Simulation summary

Crystal; Symmetry; System; Method; Remark; Result
ordered ZnGa0.5Al1.5O4; #8; -; DFT-PBE; -; "density ρ 4.713 g/cm^3; ⟨d_NN⟩ 1.920 Å; unit cell dimension a 17.28 Å; unit-cell edge length b 3.110 Å; unit-cell parameter c 5.398 Å; conventional unit cell angle β 95.96 °"
Li8Ni2Ge3; #167; -; DFT-PBE; -; magnetic moment per atom 0.00 μB/atom
WHfO4; P21/c; -; LAK; doubtful: the average over energy may be far from the value at the Fermi level itself, and can even change the other way; electronic density of states near the Fermi level (within about 0.4 eV) 0.544 states/eV per atom
Mo5Si3 (pentamolybdenum trisilicide); #193; -3% [0001] uniaxial strain, lateral dimensions fixed; DFT-r2SCAN; -; "⟨d_NN⟩ 2.491 Å; smallest first-neighbour distance of molybdenum 2.446 Å; largest Mo–ligand distance in the first coordination shell 3.069 Å"